PtCdBa (space group P4/nmm) was studied in SOGGA, where its shear modulus (Hill average) equals 18.83 GPa, its Young's modulus (Hill average) equals 50.27 GPa, its elastic constant C11 equals 74.16 GPa, its elastic constant C12 equals 31.22 GPa, its elastic constant C13 equals 44.11 GPa and its elastic constant C33 equals 69.87 GPa. Sn2MgBaO6 (space group R3) was studied in MACE-MPA-0 (machine-learned potential), where its elastic constant C44 equals 32.56 GPa, its Poisson's ratio (Hill average) equals 0.302, its longitudinal speed of sound in a polycrystal equals 5.452 km/s, its transverse speed of sound in a polycrystal equals 2.903 km/s and its elastic Debye temperature equals 403.3 K.